First-principles data

Crystal  Space group  Case  Theory  Surface energy γ [J/m^2]
triclinic C22H18CuN10O14S4(10-1)  P-1, no. 2  terminated by 2 H (out of OH2) over S, C, O (out of OH2) and C  r2SCAN+rVV10  0.1
valentinite (Sb2O3)  -  (110) surface plane, terminated by Sb over O  r2SCAN meta-GGA  0.1
orthorhombic Y2ScIrGa3Ge2(010)  Amm2, no. 38  terminated by Y over Ge  r2SCAN meta-GGA  1.1
monoclinic C8H12Li2N2O13(10-1)  P21/m, no. 11  terminated by LiO2 over H6O2  r2SCAN+rVV10  0.2
monoclinic Zr4N3(001)  C2/m, no. 12  terminated by Zr over N, Zr and N  r2SCAN meta-GGA  2.0
Au2PdIn  P4/mmm  (100) surface, ending in half a plane of AuIn over AuPd  r2SCAN meta-GGA  1.1
SrZnSi  P63/mmc  (10-11) surface, ending in half a plane of Sr over Zn  r2SCAN meta-GGA  1.0
rhombohedral Bi2Te3(0001)  R-3m, no. 166  terminated by Te over Bi  r2SCAN+rVV10  0.1
rhombohedral NiPdF6(01-12)  R-3, no. 148  terminated by a half layer of F over 2 F and NiPd  r2SCAN+U  0.5
monoclinic Mn3Pd7(010)  C2/m, no. 12  terminated by Mn3Pd7 over Mn3Pd7  r2SCAN meta-GGA  1.7
orthorhombic Pd3B(010)  Pnma, no. 62  terminated by Pd over PdB  r2SCAN meta-GGA  1.6
tetragonal BeGeP2(001)  I-42d, no. 122  terminated by a half layer of P over BeGe  r2SCAN meta-GGA  1.2